{"compound": "free-standing slab model of the anatase (I41/amd) TiO2 (001) surface containing 6 cation layers", "system": "2×2 cell, with 1 × (O replaced by 2 Cl) on each face per 57 Å² cell", "method": "one-shot HSE06 on r²SCAN+rVV10 orbitals and geometries", "remark": "not checked against measurements; these methods wrongly put other TiO2 phases below rutile", "energy relative to the bulk rutile (P42/mnm) phase and free HCl and H2O at 0 K [meV per cation]": 93.7, "energy of the bulk counterpart above bulk rutile (P42/mnm) [meV per cation]": -90.5}